First-principles data

Task: estimate the DFT-r2SCAN result for an O atom (bonded to 1 In, 1 Ga and 2 Zn; 2.78 Å from the defect) at an O vacancy holding two H (charge +2; as one H on metal and a hydroxyl; the missing O was bonded to 1 In, 1 Ga and 2 Zn; nearest metals Ga at 1.8 Å, Zn at 2.1 Å, In at 2.3 Å, Zn at 2.5 Å and Zn at 3.3 Å) in amorphous phase of InGaZnO₄ (270 K/ps quench) (remark: not checked against measurements; a learned potential made the glass; without the cell's charged background, about 0.2 eV higher per unit of positive charge; with the core hole its sign may differ).
Answer: ΔE_B(O 1s, initial state) with respect to the pristine-film O average 0.27 eV and O 1s binding energy shift in the initial-state approximation, relative to the same atom without the defect -0.09 eV